{"compound": "Ru₂Ir₂Co", "space_group": "Immm, #71", "method": "GGA-PBEsol", "lowest zone-center optical phonon frequency (negative if imaginary) [cm⁻¹]": 117.9}
{"compound": "Al₄PAs₂Sb", "space_group": "R3m, #160", "system": "P = 1.5 GPa", "method": "r²SCAN", "lowest zone-center optical phonon frequency (negative if imaginary) [cm⁻¹]": 51.70, "average κ_L at 300 K [W/m·K]": 37.53, "phonon thermal conductivity κ_ph in the plane normal to c at 300 K [W/m·K]": 45.40, "κ_l,avg (300 K, no isotope scattering) [W/m·K]": 37.92}
{"compound": "Na₂HgSiS₃Se", "space_group": "Cm, #8", "system": "with the lattice vectors of Ag₂HgSiS₃Se", "method": "r²SCAN", "lowest zone-center optical phonon frequency (negative if imaginary) [cm⁻¹]": 16.26}
{"compound": "ScGa₄AlN₆", "space_group": "P3m1, #156", "method": "r²SCAN", "lowest zone-center optical phonon frequency (negative if imaginary) [cm⁻¹]": 56.83, "relative permittivity ε_r (electronic contribution, averaged over directions)": 5.508, "n_avg (long-wavelength limit, mean over directions)": 2.347, "birefringence Δn (n_e − n_o)": -0.029}
{"compound": "MgTeO₄", "space_group": "I4̄, #82", "method": "GGA-PBEsol", "lowest zone-center optical phonon frequency (negative if imaginary) [cm⁻¹]": 90.44, "relative permittivity ε_r (electronic contribution, averaged over directions)": 2.294, "n_avg (long-wavelength limit, mean over directions)": 1.515, "birefringence Δn (n_e − n_o)": 0.012}
{"compound": "Ti₂Nb₂Ru", "space_group": "I4/mmm, #139", "method": "GGA-PBEsol", "lowest zone-center optical phonon frequency (negative if imaginary) [cm⁻¹]": 102.8}
{"compound": "Pd₄PtAg₄", "space_group": "I4/mmm, #139", "system": "under uniaxial strain of -2% in the [001] direction", "method": "GGA-PBEsol", "lowest zone-center optical phonon frequency (negative if imaginary) [cm⁻¹]": 103.7}
{"compound": "Ge₃Si₂C", "space_group": "P3m1, #156", "method": "GFN1-xTB (tight binding)", "lowest zone-center optical phonon frequency (negative if imaginary) [cm⁻¹]": 55.94}